Simulation summary

r²SCAN + transition-state theory with r²SCAN vibrations run on the Al adatom on Al-terminated fluorite PtAl2(111), ideal cut, lowest-energy termination (remark: this method missed its lab check on pure metals' adatoms) finished: base-10 logarithm of the defect diffusion coefficient (cm²/s) at 300 °C = -9.9, log10 surface mass diffusivity δD [cm³/s], stoichiometric crystal, 100 °C = -26.0, log10 surface mass diffusivity δD [cm³/s], stoichiometric crystal, 300 °C = -20.1, log10 surface mass diffusivity δD [cm³/s], stoichiometric crystal, 400 °C = -18.4
r²SCAN + transition-state theory with r²SCAN vibrations run on Al vacancy in the terminating Al layer of C2/m CuAl(110), ideally cleaved surface, lowest-energy termination, cell angle β = 125° (remark: this method missed its lab check on pure metals' adatoms; a lower form of the defect may exist; this ideal face wouldn't be stable in equilibrium; the path runs obliquely to this direction) finished: log10[D_d (cm²/s)] along [1-10] at T = 300 °C = -8.4, log10 of the mass-transfer surface diffusivity δ_s·D_s in cm^3/s along [1-10] at 100 °C, stoichiometric composition = -23.4, log10 of the mass-transfer surface diffusivity δ_s·D_s in cm^3/s along [1-10] at 300 °C, stoichiometric composition = -18.5, log10 of the mass-transfer surface diffusivity δ_s·D_s in cm^3/s along [1-10] at 400 °C, stoichiometric composition = -17.1
RPBE + transition-state theory with r²SCAN vibrations run on the Al vacancy on Al-terminated L12 Al3Zr(110), ideal cut, lowest-energy termination (remark: the same calculation in r2SCAN missed its lab check on pure metals' adatoms) finished: log10 of the defect diffusion coefficient in cm²/s at 300 °C perpendicular to [001] = -10.3, log10 of the surface diffusion coefficient for mass transport times layer thickness, δD_s in cm³/s, at 100 °C across [001] for the stoichiometric crystal = -26.6, log10 of the surface diffusion coefficient for mass transport times layer thickness, δD_s in cm³/s, at 300 °C across [001] for the stoichiometric crystal = -20.9, log10 of the surface diffusion coefficient for mass transport times layer thickness, δD_s in cm³/s, at 400 °C across [001] for the stoichiometric crystal = -19.3
r²SCAN + transition-state theory with r²SCAN vibrations run on Cu2Al3 in P-3m1, #164, Cu(i) (remark: this method missed its lab check on diffusion in compounds; a lower path may exist) finished: base-10 logarithm of the c-axis defect diffusivity in cm²/s at 300 °C = -16.2
r²SCAN + transition-state theory with r²SCAN vibrations run on V_Si on Si-terminated B20-RhSi(110), most stable termination, unreconstructed (remark: this method missed its lab check on pure metals' adatoms) finished: log10[D_d (cm²/s)] along [001] at T = 300 °C = -16.9, log10 of the mass-transfer surface diffusivity δ_s·D_s in cm^3/s along [001] at 100 °C, stoichiometric composition = -42.6, log10 of the mass-transfer surface diffusivity δ_s·D_s in cm^3/s along [001] at 300 °C, stoichiometric composition = -31.2, log10 of the mass-transfer surface diffusivity δ_s·D_s in cm^3/s along [001] at 400 °C, stoichiometric composition = -28.1
r²SCAN + transition-state theory with r²SCAN vibrations run on Y surface vacancy on CrB-structured YSi(010) with Y termination, most stable termination, unreconstructed (remark: this method missed its lab check on pure metals' adatoms; uses lower magnetic states in which it wasn't relaxed; this ideal face wouldn't be stable in equilibrium) finished: log10 of the defect diffusion coefficient in cm²/s at 300 °C perpendicular to [001] = -25.3, log10 of the surface diffusion coefficient for mass transport times layer thickness, δD_s in cm³/s, at 100 °C across [001] for the stoichiometric crystal = -53.8, log10 of the surface diffusion coefficient for mass transport times layer thickness, δD_s in cm³/s, at 300 °C across [001] for the stoichiometric crystal = -38.2, log10 of the surface diffusion coefficient for mass transport times layer thickness, δD_s in cm³/s, at 400 °C across [001] for the stoichiometric crystal = -33.9
RPBE + transition-state theory with r²SCAN vibrations run on Mo5Si3 in I4/mcm, #140, Si(i) (remark: the same calculation in r2SCAN missed its lab check on diffusion in compounds) finished: log10 of the basal-plane defect diffusion coefficient in cm²/s at 300 °C = -11.5
PBEsol + transition-state theory with r²SCAN vibrations run on Ta2Si in I4/mcm, #140, Si_Ta-V_Ta pair (remark: the same calculation in r2SCAN missed its lab check on diffusion in compounds; a lower path may exist) finished: base-10 logarithm of the c-axis defect diffusivity in cm²/s at 300 °C = -30.1
r²SCAN + transition-state theory with r²SCAN vibrations run on atomic Ta adsorbed on the Si-terminated surface of (10-10)-oriented C40 TaSi2, surface atoms displaced to the lowest-energy structure found in the as-cut cell (remark: this method missed its lab check on pure metals' adatoms; its lowest form is Ta on Si's site plus Si adatom; a lower path may exist; uses lower magnetic states in which it wasn't relaxed; this form of the face wouldn't be stable in equilibrium) finished: log10 of the defect diffusion coefficient in cm²/s at 300 °C perpendicular to [010] = -20.8, log10 of the surface diffusion coefficient for mass transport times layer thickness, δD_s in cm³/s, at 100 °C across [010] for the stoichiometric crystal = -62.1, log10 of the surface diffusion coefficient for mass transport times layer thickness, δD_s in cm³/s, at 300 °C across [010] for the stoichiometric crystal = -43.7, log10 of the surface diffusion coefficient for mass transport times layer thickness, δD_s in cm³/s, at 400 °C across [010] for the stoichiometric crystal = -38.6
PBEsol + transition-state theory with r²SCAN vibrations run on Al adatom on Al/Nb-terminated D022 Al3Nb(112), unreconstructed surface (remark: the same calculation in r2SCAN missed its lab check on pure metals' adatoms; uses lower magnetic states in which it wasn't relaxed) finished: log10[D_d (cm²/s)] along [11-1] at T = 300 °C = -4.2, log10 of the mass-transfer surface diffusivity δ_s·D_s in cm^3/s along [11-1] at 100 °C, stoichiometric composition = -23.2, log10 of the mass-transfer surface diffusivity δ_s·D_s in cm^3/s along [11-1] at 300 °C, stoichiometric composition = -18.5, log10 of the mass-transfer surface diffusivity δ_s·D_s in cm^3/s along [11-1] at 400 °C, stoichiometric composition = -17.2
PBEsol + transition-state theory with r²SCAN vibrations run on Mo3Si in Pm-3n, Mo vacancy (remark: the same calculation in r2SCAN missed its lab check on diffusion in compounds) finished: log10 D_d (D_d in cm²/s, diffusivity of the defect itself, T = 300 °C) = -14.4
r²SCAN + transition-state theory with r²SCAN vibrations run on Os2Al3 in I4/mmm, #139, V(Al) (remark: this method missed its lab check on diffusion in compounds; uses lower magnetic states in which it wasn't relaxed) finished: base-10 logarithm of the c-axis defect diffusivity in cm²/s at 300 °C = -20.7
PBEsol + transition-state theory with r²SCAN vibrations run on the Si vacancy on Si-terminated R-3m CaSi2(0001), ideal cut, lowest-energy termination (remark: the same calculation in r2SCAN missed its lab check on pure metals' adatoms; this ideal face wouldn't be stable in equilibrium) finished: base-10 logarithm of the defect diffusion coefficient (cm²/s) at 300 °C = -1.5, log10 surface mass diffusivity δD [cm³/s], stoichiometric crystal, 100 °C = -23.6, log10 surface mass diffusivity δD [cm³/s], stoichiometric crystal, 300 °C = -18.1, log10 surface mass diffusivity δD [cm³/s], stoichiometric crystal, 400 °C = -16.5
r²SCAN + transition-state theory with r²SCAN vibrations run on Si adatom on FeB-structured HfSi(001) with mixed Hf–Si termination, most stable termination, unreconstructed (remark: this method missed its lab check on pure metals' adatoms; a lower path may exist; this ideal face wouldn't be stable in equilibrium) finished: log10 of the defect diffusion coefficient in cm²/s at 300 °C perpendicular to [010] = -17.9
PBEsol + transition-state theory with r²SCAN vibrations run on Al vacancy on Al-terminated L12 Al3Sc(110), most stable termination, unreconstructed (remark: the same calculation in r2SCAN missed its lab check on pure metals' adatoms) finished: log10 of the defect diffusion coefficient in cm²/s at 300 °C perpendicular to [001] = -11.1, log10 of the surface diffusion coefficient for mass transport times layer thickness, δD_s in cm³/s, at 100 °C across [001] for the stoichiometric crystal = -29.6, log10 of the surface diffusion coefficient for mass transport times layer thickness, δD_s in cm³/s, at 300 °C across [001] for the stoichiometric crystal = -22.6, log10 of the surface diffusion coefficient for mass transport times layer thickness, δD_s in cm³/s, at 400 °C across [001] for the stoichiometric crystal = -20.7
RPBE + transition-state theory with r²SCAN vibrations run on W5Si3 in I4/mcm, interstitial Si (remark: the same calculation in r2SCAN missed its lab check on diffusion in compounds) finished: log10 of the basal-plane defect diffusion coefficient in cm²/s at 300 °C = -11.7
r²SCAN + transition-state theory with r²SCAN vibrations run on IrSi in Pnma, #62, paired Ir and Si vacancies (remark: this method missed its lab check on diffusion in compounds; the perfect crystal would probably distort at 0 K; a lower path may exist; the crystal distorts easily, so it may depend on the cell) finished: log10 D_d ∥ b (defect diffusivity in cm²/s, T = 300 °C) = -15.1
RPBE + transition-state theory with r²SCAN vibrations run on CoSi2 in Fm-3m, #225, paired Co and Si vacancies (remark: the same calculation in r2SCAN missed its lab check on diffusion in compounds; the vibrations may not be converged with the k-points; the vibrations' electronic state is unsure) finished: log10 D_d (D_d in cm²/s, diffusivity of the defect itself, T = 300 °C) = -11.2
RPBE + transition-state theory with r²SCAN vibrations run on Al4Ca in I4/mmm, #139, V(Al) (remark: the same calculation in r2SCAN missed its lab check on diffusion in compounds) finished: base-10 logarithm of the c-axis defect diffusivity in cm²/s at 300 °C = -4.0
r²SCAN + transition-state theory with r²SCAN vibrations run on ZrSi2 in Cmcm, #63, Zr(i) (remark: this method missed its lab check on diffusion in compounds; a lower path may exist) finished: log10(D_defect,a / cm² s⁻¹) at 300 °C = -7.6
r²SCAN + transition-state theory with r²SCAN vibrations run on Al2Ti in Cmmm, #65, Al_Ti-V_Ti pair, with lattice parameters ordered a < b (remark: this method missed its lab check on diffusion in compounds; may not be converged with the cell's size; uses lower magnetic states in which it wasn't relaxed) finished: log10 D_d ∥ b (defect diffusivity in cm²/s, T = 300 °C) = -23.9
r²SCAN + transition-state theory with r²SCAN vibrations run on ScSi in Cmcm, #63, Sc(i) (remark: this method missed its lab check on diffusion in compounds; uses lower magnetic states in which it wasn't relaxed) finished: log10 D_d ∥ b (defect diffusivity in cm²/s, T = 300 °C) = -15.4
r²SCAN + transition-state theory with r²SCAN vibrations run on Pd2Al3 in P-3m1, #164, Al_Pd-V_Pd pair (remark: this method missed its lab check on diffusion in compounds; a lower path may exist) finished: log10 of the basal-plane defect diffusion coefficient in cm²/s at 300 °C = -19.3
r²SCAN + transition-state theory with r²SCAN vibrations run on Si vacancy on Pt-terminated I4/mmm Pt2Si(101), most stable termination, unreconstructed (remark: this method missed its lab check on pure metals' adatoms; a lower path may exist; this ideal face wouldn't be stable in equilibrium) finished: log10[D_d (cm²/s)] along [010] at T = 300 °C = -19.0, log10 of the mass-transfer surface diffusivity δ_s·D_s in cm^3/s along [010] at 100 °C, stoichiometric composition = -59.5, log10 of the mass-transfer surface diffusivity δ_s·D_s in cm^3/s along [010] at 300 °C, stoichiometric composition = -41.3, log10 of the mass-transfer surface diffusivity δ_s·D_s in cm^3/s along [010] at 400 °C, stoichiometric composition = -36.3